Calculations on Al2PBr in R3m (on the lattice of Ga2PBr) with PBEsol+D3 yield a theoretical smallest direct gap of 0.779 eV. Calculations on monoclinic ordered CdTe0.75S0.25 in Cm with LDA yield a volume of 31.1 Å³/atom.